When LiYZr2O6 (space group Amm2) is calculated with DFT-r2SCAN, the computed minimum direct band gap is 4.447 eV.

When CaFCl (space group #129) (+1.5% biaxial strain in the (001) plane) is calculated with DFT (LDA), the E_strain is 2.045 meV/atom and the average in-plane stress (σxx + σyy)/2 (tensile > 0) is 1.389 GPa.

When Ag3Cd (space group #58) (-0.5% biaxial strain in the (100) plane) is calculated with PW91, the computed bandgap energy is 0.00 eV.

We ran DFT-PBEsol on HfWTi2Si4 (space group #6) and found that its D(E) averaged from about 0.2 eV below to about 0.2 eV above EF is 0.545 states/eV per atom.